Simulation summary

* gas-phase addition TS for RuOF4 + N2H4 → Ru(NH2NH)(OH)F4, triplet channel: ωB97X-D3(BJ) H-N distance (breaking bond) 2.26 Å, H-N Mayer bond order (breaking bond) 0.03, Ru-N distance (forming bond) 2.99 Å, Ru-N Mayer bond order (forming bond) 0.12, H-O distance (forming bond) 0.99 Å, H-O Mayer bond order (forming bond) 0.90
* post-reaction adduct of the vapor-phase silylation Sn(N(CH3)2)4 + SiH4 → Sn(N(CH3)2)3(SiH3) + HN(CH3)2, S = 0: ωB97X-D3(BJ) H-N distance (bond that the reaction forms) 1.02 Å, H-N Mayer bond order (bond that the reaction forms) 0.94
* the product complex of the gas-phase protolysis Nb(N(CH3)2)5 + HI → Nb(N(CH3)2)4I + HN(CH3)2, singlet: ωB97X-D3(BJ) H-N distance (bond that the reaction forms) 1.02 Å, H-N Mayer bond order (bond that the reaction forms) 0.92